DFT results

Compound	Symmetry	System	Functional	Remark	Result
ordered Ga₀.₅Al₀.₅P	R3m	+0.75% biaxial strain in the (0001) plane	PET-OMAD-S (machine-learned potential)	-	lowest optical phonon at the zone centre (negative if imaginary) 87.22 cm⁻¹
AgTi₃	Pm-3n	-2% biaxial strain in the (001) plane	PET-OMat-S (machine-learned potential)	without LO-TO splitting	highest zone-center phonon frequency 301 cm⁻¹
InZn	I41/amd	-	r2SCAN meta-GGA	-	volume 20.2 Å³ per atom
Ga₂RhIn₃	Immm	-	r2SCAN meta-GGA	without LO-TO splitting	highest zone-center phonon frequency 189 cm⁻¹
ScRhPt2	P4/mmm	+2% uniaxial strain along [100]	revTPSS	-	volume 15.3 Å³ per atom
V2CGe	P63/mmc	-	MS-B86bl	-	density of states within about 0.2 eV of the Fermi level 0.584 states/eV per atom
Cu₂AgSbTe₄	I-42m	-1.5% biaxial strain in the (110) plane	r2SCAN meta-GGA	-	volume 29.1 Å³ per atom
Ru₂YGeP	I4mm	-	HSE06 hybrid DFT	-	calculated band gap 0.00 eV
ordered CdSe₀.₆Te₀.₄	Imm2	-0.8% biaxial strain in the (010) plane	bond-order (force field)	-	lowest optical phonon at the zone centre (negative if imaginary) 44.26 cm⁻¹
SiTeS	Ima2	-	optPBE-vdW	-	mean electron effective mass 0.55 electron masses
ordered Cd₀.₂Hg₀.₆Zn₀.₂S	R3m	at 1 GPa	GGA-PBEsol	-	calculated band gap 0.00 eV
HfIr3	Pm-3m	+0.75% shear strain between [001] and [110]	MS-B86bl	-	density of states within about 0.2 eV of the Fermi level 0.660 states/eV per atom; mean Fermi velocity 5.122 10⁵ m/s; energy relative to the unstrained cell 0.615 meV/atom; shear stress 1.747 GPa
AlPd₅	P4/mmm	-	GGA-PBEsol	-	formation energy -0.39 eV per atom
Al₆Ga₃ZrHf₂	Fmmm	-	GGA-PBEsol	-	formation energy -0.47 eV per atom
Mn3Al	Fm-3m	-	r2SCAN+rVV10	not the ground state	density of states within about 0.2 eV of the Fermi level 0.829 states/eV per atom; mean Fermi velocity 3.761 10⁵ m/s; spin polarisation near the Fermi level -53.36 %; largest spin moment on one atom 3.843 μB
ZnNi₇	Fm-3m	-	MACE-MPA-0 (machine-learned potential)	-	longitudinal speed of sound in a polycrystal 5.795 km/s; transverse speed of sound in a polycrystal 3.037 km/s; elastic Debye temperature 452.7 K